DD-r²SCAN run on diamond cubic Si [Fd-3m], Au on Si's site next to Sn on Si's site, net spin 2 μB at charge +1 and 1 μB at charge 0 (remark: the spin is unsure; the carrier changes its orbital on the way; from an extrapolated curve; such barriers missed their lab check, and real ones can be far lower) finished: classical hole capture barrier at charge 0 from the configuration coordinate diagram = 0.07 eV
HSE06 ΔSCF on r²SCAN+rVV10 geometries run on hydroxylated cubic bixbyite In2O3(111) (3.4 bridging OH/nm²), O atom (in C2H3O2; bonded to C, and to In of the surface) of reacted acetic acid (split into C2H3O2 (on In) and H (on O)), areal coverage of 0.56 per square nanometer (remark: not checked against measurements; other products may be lower) finished: EB(O 1s) − EB(O 1s, O bonded to C in AcOH gas) = -2.08 eV
G0W0@ωB97X-D3(BJ)//ωB97X-D3(BJ) run on gaseous Se(NH2)2, name: diamidoselenium (remark: not checked against measurements) finished: electron binding energy of occupied level 8, numbered downward from the highest with degenerate levels taken together = 21.0 eV, electron binding energy of occupied level 9, numbered downward from the highest with degenerate levels taken together = 26.9 eV, electron binding energy of occupied level 10, numbered downward from the highest with degenerate levels taken together = 28.0 eV
rev-vdW-DF2 run on clean (110) facet of RuO2, ordered monolayer of the thiol C18H38S (R-SH → RS* + H*, R = octadecyl, H* on a surface anion) (remark: this kind of calculation missed its lab check; r2SCAN+rVV10's magnetism here may be an artefact; at one density or more, without spin, though the layer may be magnetic) finished: packing density with the lowest energy per molecule among 2.55, 3.4 and 5.1 = 2.55 molecules/nm²
LAK on r²SCAN geometries run on 4H-SiC (space group P6₃mc) in which Cd replaces 6.25% of the C atoms (3.0×10²¹ cm⁻³), periodically repeated neutral dopants, h site coordinated by 4 Si, r2SCAN lattice constants of the pristine host, site symmetry 3m, no SOC (remark: not checked against measurements; the structure may be peculiar to so small a cell; another form is close in energy, and other methods may prefer it) finished: Ev(doped) − Ev(undoped) for the lowest sublevel of the split edge = -0.254 eV, spectral weight in the lowest-energy level arising from valence band edge splitting = 71 %, shift of the second-lowest VBM sublevel (doped − undoped) = 4.299 eV, spectral weight of the second-lowest sublevel of the split valence band edge = 8 %
HSE06 on r²SCAN+rVV10 geometries run on zinc-blende phase of Zn0.67Mg0.33O in which sodium substitution for 8.33% of the cations is compensated by vacancies on 4.17% of the oxygen sublattice, stress-free, Zn28Mg16Na4O46 SQS supercell, one configuration (remark: not checked against measurements) finished: total energy difference with respect to the wurtzite phase = 42.9 meV per formula unit
LAK on r²SCAN geometries run on InN (P63mc) with Se on 2.78% of the N sites (8.9×10²⁰ cm⁻³), periodic array of neutral dopants, at the undoped r2SCAN lattice, no spin-orbit coupling (remark: the same calculation in HSE06 missed its lab check) finished: m*_opt ∥ c (undoped host, rigid bands, same n) = 0.391 m_0, basal-plane (⊥ c) electron conductivity mass of the pristine host under equivalent rigid-band n-type doping = 0.425 m_0
LDA on r²SCAN+rVV10 geometries run on free-standing (001) slab of antipolar orthorhombic (Pbca) Hf0.5Zr0.5O2 with 6 cation layers, indices defined for lattice constants 10.0, 5.2, 5.1 Å, hafnium and zirconium occupying alternate planes, double-sided adsorption with 2 HF per side in a 53 Å² cell (remark: not checked against measurements; the bare film is only metastable) finished: [E(slab + n HF) − E(bare slab) − n E(HF)]/n = -2.958 eV
HSE06 run on ZrSiO4 [I41/amd], interstitial H, charge 0, spin 1/2, about C1 symmetry, nucleus: O with 1 H at 0.99 Å, 1 Si at 1.69 Å and 2 Zr at 2.32 to 2.46 Å, 2.32 Å from the atom with the most spin (remark: this charge is never the stable one) finished: isotropic hyperfine interaction with the oxygen-17 nucleus = 5.40 MHz, anisotropic ¹⁷O hyperfine coupling constant b (A∥ = a + 2b) = -0.96 MHz, ¹⁷O quadrupolar coupling constant CQ = -5.85 MHz, electric field gradient asymmetry parameter = 0.79, Voronoi spin population of the atom = 0.026 electrons, s-projected spin magnetization within the atom's PAW sphere = -0.001 electrons
PBEsol ΔSCF on r²SCAN geometries run on monoclinic ZrO2 [P21/c], Ga on Zr's site next to La on Zr's site, charge -2, atom: O with 1 Ga at 1.89 Å, 1 Zr at 2.06 Å and 1 La at 2.30 Å, 1.9 Å from the defect (remark: such values missed their lab check) finished: ΔEB(O 1s) relative to the same site in the perfect lattice = -0.74 eV, O 1s core-level binding energy shift relative to the average over O sites in the perfect crystal = -0.96 eV
DD-r²SCAN run on monoclinic HfO2 [P21/c], Si on Hf's site next to W on Hf's site, net spin 1 μB at charge +1 and 2 μB at charge 0, in a metastable form at charge +1 (remark: the carrier changes its orbital on the way; the host also self-traps holes; such barriers missed their lab check, and real ones can be far lower) finished: non-radiative hole-capture barrier by Marcus theory, starting from charge state 0 = 1.91 eV
r²SCAN+rVV10 run on Ru single atom on free-standing 1L h-BN with a four-atom vacancy cluster (one N plus three neighbours) terminated by 6 H, one per rim atom, transition state for permeation through the layer finished: shortest Ru-H distance = 1.97 Å
DD-PBE0 on HSE06 geometries run on corundum (Al2O3), substitutional bismuth impurity at the aluminum site, spin-1/2 center with charge +1 and roughly C3 symmetry finished: sum of Al atomic spin populations = -0.01 electrons, sum of Bi atomic spin populations = 0.25 electrons, sum of O atomic spin populations = 0.75 electrons
r2SCAN run on Te-site-doped CdTe (F-43m) with 9.0×10²⁰ Br atoms per cm³ (6.25% of that sublattice), periodically repeated neutral impurity, at the pure host's r2SCAN+rVV10 lattice constants, SOC not included (remark: not checked against measurements; the sampled k-points may miss some valleys) finished: Fermi energy above the conduction band edge for jellium doping of the pure host to the same electron density = 1.143 eV
HSE06 run on Si vacancy near the heterointerface of Si0.5Ge0.5 coherently grown on Si(001), 2.1 Å deep in Si0.5Ge0.5 from interface 1, site coordinated by 1 Ge and 3 Si (remark: one site in one model) finished: net spin moment of the cell at charge 0 = 0.00 μB, shortest Si···Si separation across the vacancy, charge state 0 = 2.78 Å
PBEsol run on GaN with dual cation substitution by Ca (8.33%) and Hf (8.33%) in the layered-hexagonal (h-BN-type) phase, layers held planar, epitaxial constraint: wurtzite-phase (0001), biaxial strain -2%, single quasirandom configuration, Ga40Ca4Hf4N48 (remark: not checked against measurements) finished: energy above the wurtzite film = 514.6 meV per formula unit